Calculated properties

orthorhombic FrKAu2 in Amm2 by r2SCAN -> average electron effective mass 0.20 m₀
hexagonal Nb4GeC2Sb in P-6m2 by r2SCAN (remark: metallic, and in good metals electrons carry most of the heat) -> electron thermal conductivity ke at room temperature (WF law) 20 W/m·K, bulk modulus divided by modulus of rigidity 2.27, speed of sound (longitudinal) 6.11 km s⁻¹, transverse speed of sound 3.22 km s⁻¹, mean sound velocity vm 3.60 km s⁻¹, T_Debye 433 K, glass limit of κ_lat 1.1 W/m·K
monoclinic FeSiP6 in C2/m by r2SCAN -> interband part of Im ε(ω) at a photon energy of 3 eV 18, interband part of Im ε(ω) at a photon energy of 5 eV 20
orthorhombic Au2GaSn in Pmmn by r2SCAN -> D(EF) with spin-orbit interaction 0.30 per eV per atom
Tl2ReCl2F4 in C2/m by r2SCAN+rVV10 -> largest spin magnetic moment in an atom-centered sphere 1.41 μB
tetragonal YbHCl in P4/nmm by r2SCAN -> in-plane (ab) electron effective mass 0.48 m₀, conduction-band effective mass along c 1.1 m₀
monoclinic C18H6Br2N2O2 in P21/c by r2SCAN+rVV10 shifted to the HSE06 gap -> refractive index nb at 589 nm 1.98, n(589 nm) at 43° from c 2.19, refractive index at 589 nm in a direction 19° from the a axis 2.59
tetragonal MgPd9In2 in P4/mmm by r2SCAN -> avg. Bader vol. (Mg) 5.4 Å^3, avg. Bader vol. (Pd) 17.1 Å^3, avg. Bader vol. (In) 14.5 Å^3